First-principles data

Formula  Method  Remark  Migration energy of the Mg interstitial or interstitialcy along [1-10] [eV]
Mg diffusion along the Σ9 (114)[1-10] STGB in bcc Mo  DFT (r2SCAN)  this method missed its lab check; may depend on the cell's width  1.49